DFT results

When VIrGe in F4̄3m, No. 216 is calculated with r²SCAN, the crystallographic density Dx is 10.76 g cm⁻³, the decomposition energy ΔEd (compound minus competing phases) is -114 meV atom⁻¹ and the cohesive energy of the solid is 5.77 eV atom⁻¹. We ran r²SCAN on MnBe2 in P63/mmc and found that its crystallographic density Dx is 4.32 g cm⁻³, its decomposition energy ΔEd (compound minus competing phases) is -116 meV atom⁻¹, its cohesive energy of the solid is 3.85 eV atom⁻¹ and its DOS at the Fermi level is 0.19 per eV per atom. In the lab, it shows a density of 4.494 g/cm³ (X-ray density). When KZn₄As₂P in P4/mmm, No. 123 is calculated with r²SCAN, the crystallographic density Dx is 4.75 g cm⁻³, the decomposition energy ΔEd (compound minus competing phases) is 1 meV atom⁻¹ and the cohesive energy of the solid is 2.38 eV atom⁻¹. When Mg2Pt3O8 in P63mc is calculated with r²SCAN, the crystallographic density Dx is 8.57 g cm⁻³, the decomposition energy ΔEd (compound minus competing phases) is 25 meV atom⁻¹ and the cohesive energy of the solid is 4.67 eV atom⁻¹. When SiB₂S₃ in R3̄m, No. 166 is calculated with r²SCAN, the crystallographic density Dx is 1.23 g cm⁻³, the decomposition energy ΔEd (compound minus competing phases) is 30 meV atom⁻¹, the cohesive energy of the solid is 4.87 eV atom⁻¹ and the DOS at the Fermi level is 0.38 per eV per atom. We ran r2SCAN+rVV10 on La₃YSb₄Te₄ in Pmm2, No. 25 and found that its crystallographic density Dx is 6.87 g cm⁻³, its decomposition energy ΔEd (compound minus competing phases) is 13 meV atom⁻¹, its cohesive energy of the solid is 4.63 eV atom⁻¹ and its DOS at the Fermi level is 0.17 per eV per atom. When Cu₂MnS₂ in C2, No. 5 is calculated with r²SCAN, the crystallographic density Dx is 4.75 g cm⁻³, the decomposition energy ΔEd (compound minus competing phases) is 28 meV atom⁻¹ and the cohesive energy of the solid is 3.93 eV atom⁻¹. When ordered Cd₀.₅Zn₀.₅Sb in Pca2₁, No. 29 is calculated with r²SCAN, the crystallographic density Dx is 6.49 g cm⁻³, the decomposition energy ΔEd (compound minus competing phases) is 18 meV atom⁻¹ and the cohesive energy of the solid is 1.98 eV atom⁻¹. When Ni₂FeO₃ in Immm, No. 71 is calculated with r²SCAN, the crystallographic density Dx is 6.56 g cm⁻³, the decomposition energy ΔEd (compound minus competing phases) is 138 meV atom⁻¹ and the cohesive energy of the solid is 4.92 eV atom⁻¹. We ran r²SCAN on DyTaN₂Se in P3m1, No. 156 and found that its crystallographic density Dx is 9.59 g cm⁻³ and its decomposition energy ΔEd (compound minus competing phases) is 132 meV atom⁻¹. We ran r2SCAN+U on MgThV₂O₈ in P2₁, No. 4 and found that its crystallographic density Dx is 5.31 g cm⁻³ and its decomposition energy ΔEd (compound minus competing phases) is 47 meV atom⁻¹. When Cs₄AgBr₂Cl in P4/mmm, No. 123 is calculated with r²SCAN, the crystallographic density Dx is 3.55 g cm⁻³ and the decomposition energy ΔEd (compound minus competing phases) is 60 meV atom⁻¹. When Sr2MgBi2 in Cmc21 is calculated with r2SCAN+rVV10, the crystallographic density Dx is 5.82 g cm⁻³, the decomposition energy ΔEd (compound minus competing phases) is -34 meV atom⁻¹ and the cohesive energy of the solid is 3.13 eV atom⁻¹. We ran r2SCAN+rVV10 on Ag2HgSnSe2S2 in C2 and found that its crystallographic density Dx is 6.11 g cm⁻³, its decomposition energy ΔEd (compound minus competing phases) is 29 meV atom⁻¹ and its cohesive energy of the solid is 3.04 eV atom⁻¹. We ran r²SCAN on Zn₃BeTe₄ in P4̄3m, No. 215 and found that its crystallographic density Dx is 5.50 g cm⁻³, its decomposition energy ΔEd (compound minus competing phases) is 12 meV atom⁻¹ and its cohesive energy of the solid is 2.69 eV atom⁻¹. We ran r²SCAN on CaScHf₂Ni₂CuSn₂Sb₂ in R3m, No. 160 and found that its crystallographic density Dx is 7.83 g cm⁻³, its cohesive energy of the solid is 4.74 eV atom⁻¹ and its DOS at the Fermi level is 0.094 per eV per atom. When ScCuAu in Cmcm, No. 63 is calculated with BEEF-vdW, the crystallographic density Dx is 9.39 g cm⁻³ and the DOS at the Fermi level is 0.57 per eV per atom. We ran r²SCAN on ZnGa₃Al₂As₆ in P4̄m2, No. 115 and found that its crystallographic density Dx is 4.74 g cm⁻³, its decomposition energy ΔEd (compound minus competing phases) is 42 meV atom⁻¹, its cohesive energy of the solid is 3.30 eV atom⁻¹ and its DOS at the Fermi level is 0.20 per eV per atom. When Nb₅VBi in P4/nmm, No. 129 is calculated with r²SCAN, the crystallographic density Dx is 8.86 g cm⁻³, the decomposition energy ΔEd (compound minus competing phases) is 65 meV atom⁻¹, the cohesive energy of the solid is 5.56 eV atom⁻¹ and the DOS at the Fermi level is 1.11 per eV per atom. When LiPdTe₂ in R3̄m, No. 166 is calculated with r²SCAN, the crystallographic density Dx is 6.53 g cm⁻³, the decomposition energy ΔEd (compound minus competing phases) is 160 meV atom⁻¹, the cohesive energy of the solid is 3.06 eV atom⁻¹ and the DOS at the Fermi level is 0.63 per eV per atom. When SbS₂ in P3̄m1, No. 164 is calculated with rev-vdW-DF2, the crystallographic density Dx is 4.40 g cm⁻³, the decomposition energy ΔEd (compound minus competing phases) is 120 meV atom⁻¹ and the DOS at the Fermi level is 0.58 per eV per atom. When LiCaZn₁₂ in Fm3̄c, No. 226 is calculated with LDA, the crystallographic density Dx is 6.86 g cm⁻³, the decomposition energy ΔEd (compound minus competing phases) is -8 meV atom⁻¹ and the DOS at the Fermi level is 0.18 per eV per atom. When WReO₄ in P2₁2₁2, No. 18 is calculated with r2SCAN+U, the crystallographic density Dx is 11.22 g cm⁻³ and the decomposition energy ΔEd (compound minus competing phases) is 82 meV atom⁻¹. We ran r²SCAN on Ni₅Ag₇Zn₂Al₂Ge₂ in P4/mmm, No. 123 and found that its crystallographic density Dx is 8.86 g cm⁻³, its cohesive energy of the solid is 3.58 eV atom⁻¹ and its DOS at the Fermi level is 0.365 per eV per atom. We ran r2SCAN+U+rVV10 on NiH₁₀As₄O₁₆ in P1̄, No. 2 and found that its crystallographic density Dx is 3.31 g cm⁻³ and its decomposition energy ΔEd (compound minus competing phases) is 13 meV atom⁻¹. When BeSeO₄ in C222₁, No. 20 is calculated with r2SCAN+rVV10, the crystallographic density Dx is 3.53 g cm⁻³, the decomposition energy ΔEd (compound minus competing phases) is 6 meV atom⁻¹ and the cohesive energy of the solid is 4.46 eV atom⁻¹. When VCoAlB₆ in Pbam, No. 55 is calculated with r²SCAN, the crystallographic density Dx is 4.61 g cm⁻³, the decomposition energy ΔEd (compound minus competing phases) is 164 meV atom⁻¹, the cohesive energy of the solid is 5.78 eV atom⁻¹ and the DOS at the Fermi level is 0.35 per eV per atom. We ran GGA-PBEsol on YOsSi3 in I4mm and found that its crystallographic density Dx is 7.12 g cm⁻³, its decomposition energy ΔEd (compound minus competing phases) is 40 meV atom⁻¹ and its DOS at the Fermi level is 0.37 per eV per atom. We ran r²SCAN on LuB₃O₆ in Ibam, No. 72 and found that its crystallographic density Dx is 5.29 g cm⁻³, its decomposition energy ΔEd (compound minus competing phases) is 23 meV atom⁻¹ and its cohesive energy of the solid is 6.89 eV atom⁻¹. We ran r²SCAN on Ti₄Be₂C₅ in P3̄m1, No. 164 and found that its crystallographic density Dx is 4.41 g cm⁻³, its decomposition energy ΔEd (compound minus competing phases) is 4 meV atom⁻¹, its cohesive energy of the solid is 6.63 eV atom⁻¹ and its DOS at the Fermi level is 0.11 per eV per atom. When RbPd₂S₃ in R3̄m, No. 166 is calculated with r2SCAN+rVV10, the crystallographic density Dx is 4.67 g cm⁻³, the decomposition energy ΔEd (compound minus competing phases) is 0 meV atom⁻¹ and the cohesive energy of the solid is 3.88 eV atom⁻¹. We ran r²SCAN on KAgTa2Si4O14 in Cmm2 and found that its crystallographic density Dx is 4.61 g cm⁻³, its decomposition energy ΔEd (compound minus competing phases) is 16 meV atom⁻¹ and its cohesive energy of the solid is 6.37 eV atom⁻¹.